{"formula": "LaY2Tl3Se6", "sg": "C2/m", "xc": "r²SCAN", "cell volume per atom [Å3/atom]": 30}
{"formula": "Nb₂B", "sg": "R3̄m, No. 166", "xc": "PBEsol+DMFT", "largest screened d-shell local moment in the paramagnetic phase [μB]": 0.164, "highest instantaneous on-site magnetic moment of the d electrons [μB]": 1.768, "quasiparticle mass renormalization": 1.122}
{"formula": "Sc₅FePo₆", "sg": "P3̄1m, No. 162", "xc": "GGA-PBEsol", "remark": "not the ground state", "D(E) averaged from about 0.4 eV below to about 0.4 eV above EF [states/eV per atom]": 0.874, "spin polarisation near the Fermi level [%]": -22.76, "shear modulus (VRH average) [GPa]": 25.33, "Young's modulus (Voigt–Reuss–Hill average) [GPa]": 66.58, "C11 [GPa]": 76.77, "C12 [GPa]": 39.34}
{"formula": "ZrTi₂Se₆", "sg": "P3̄m1, No. 164", "case": "under uniaxial strain of -3.6% in the [11̄00] direction", "xc": "LDA", "remark": "without LO-TO splitting", "ω_max(Γ) [cm-1]": 318}